decomposition of surface-bound CH3NH2 to surface-bound CH2NH2 and hydrogen adatom on Ir(111)
functional: optB88-vdW//rev-vdW-DF2
remark: the same calculation in rev-vdW-DF2 missed its lab check
Ea from the adsorbed reactant: 1.01 eV
TS energy vs. gas-phase reactant: -0.52 eV

reaction Ru(cod)* → Ru(cyclo[CCH2CH2CHCHCH2CH2CH])* + H* on Ru(0001), cod: 1,5-cyclooctadiene
functional: optB88-vdW//rev-vdW-DF2
remark: the same calculation in rev-vdW-DF2 missed its lab check
Ea from the adsorbed reactant: 0.32 eV

reaction C6H6* → cyclo[CCHCHCHCHCH]* + H* on Si-terminated tetragonal WSi2(112)
functional: rev-vdW-DF2
remark: this method missed its lab check
Ea from the adsorbed reactant: 1.36 eV
TS energy vs. gas-phase reactant: 0.37 eV

reaction CO* → C* + O* on Al/Ni-terminated NiAl(110) precovered with 8.5 CO per nm², surface cell area 0.94 nm²
functional: r2SCAN+rVV10//rev-vdW-DF2
remark: the same calculation in rev-vdW-DF2 missed its lab check on clean surfaces' barriers; the barrier may be too high, as the path starts above the reactants' lowest state; the saddle has no imaginary mode on a rigid slab; the surface itself rearranges; the saddle is mainly another motion than the bond's breaking
Ea from the adsorbed reactant: 1.97 eV
TS energy vs. gas-phase reactant: 1.54 eV
ΔΔE_TS (covered − clean, each vs. gas phase): 1.43 eV

reaction Al(N(CH3)2)2(CH3O)* → Al(N(CH3)2)2* + CH3O* on Al-terminated Al3Ta(110)
functional: RPBE//rev-vdW-DF2
Ea from the adsorbed reactant: 0.62 eV
TS energy vs. gas-phase reactant: -1.09 eV

decomposition of surface-bound SiHOH to surface-bound SiOH and hydrogen adatom on Mo(111)
functional: r2SCAN+rVV10//rev-vdW-DF2
remark: the same calculation in rev-vdW-DF2 missed its lab check
Ea from the adsorbed reactant: 0.11 eV

the reaction CHNC(CH3)NC* → CH3C(N)NC* + CH* on Al/Co-terminated CoAl(110)
functional: optB88-vdW//rev-vdW-DF2
remark: the same calculation in rev-vdW-DF2 missed its lab check
Ea from the adsorbed reactant: 0.95 eV

O atom transfer from adsorbed HCO to the Al-terminated θ-CuAl2(001) surface, leaving CH*
functional: r2SCAN+rVV10//rev-vdW-DF2
remark: the same calculation in rev-vdW-DF2 missed its lab check
Ea from the adsorbed reactant: 0.72 eV

dissociation of adsorbed SiHN(CH3)2 into SiN(CH3)2* and H* on Si-terminated CoSi2(111)
functional: RPBE//rev-vdW-DF2
Ea from the adsorbed reactant: 0.75 eV

dissociation of adsorbed Ta(CH3)3 to adsorbed Ta(CH3)2 and CH3 on N-terminated ε-TaN(10-11)
functional: rev-vdW-DF2
remark: this method missed its lab check
Ea from the adsorbed reactant: 0.21 eV

CH3CCH3(a) → CH3CCH2(a) + H(a) on NiSi(111)-Ni/Si
functional: r2SCAN+rVV10//rev-vdW-DF2
remark: the same calculation in rev-vdW-DF2 missed its lab check
Ea from the adsorbed reactant: 1.00 eV

the reaction TiBr3* → TiBr2* + Br* on Si-terminated TiSi(210) (axes b < c < a)
functional: optB88-vdW//rev-vdW-DF2
remark: the same calculation in rev-vdW-DF2 missed its lab check
Ea from the adsorbed reactant: 0.50 eV

the reaction Si3H8* → SiH3SiHSiH3* + H* on Ru/Si-terminated CsCl-type RuSi(110)
functional: optB88-vdW//rev-vdW-DF2
remark: the same calculation in rev-vdW-DF2 missed its lab check; an adsorbate has partly split; the surface itself rearranges; it probably has a faster way to split
Ea from the adsorbed reactant: 0.60 eV

reaction SiH2I2* → SiH2I* + I* on Si-terminated PtSi(011) (axes b < a < c) precovered with 3.8 CH2CHCH2 per nm², surface cell area 1.58 nm²
functional: optB88-vdW//rev-vdW-DF2
remark: the same calculation in rev-vdW-DF2 missed its lab check on clean surfaces' barriers; the barrier may be too high, as the path starts above the reactants' lowest state
Ea from the adsorbed reactant: 0.84 eV
ETS − E(separately adsorbed products): 1.87 eV
TS energy vs. gas-phase reactant: 0.14 eV

reaction AlH2(EtCp)* → AlH(EtCp)* + H* on Al-terminated RuAl(100)
functional: RPBE//rev-vdW-DF2
remark: the top lies below the separated reactants or products
Ea from the adsorbed reactant: 0.60 eV
TS energy vs. gas-phase reactant: -0.90 eV

decomposition of surface-bound CH2NH to surface-bound CHNH and hydrogen adatom on W(110)
functional: r2SCAN+rVV10//rev-vdW-DF2
remark: the same calculation in rev-vdW-DF2 missed its lab check
Ea from the adsorbed reactant: 0.31 eV
TS energy vs. gas-phase reactant: -2.87 eV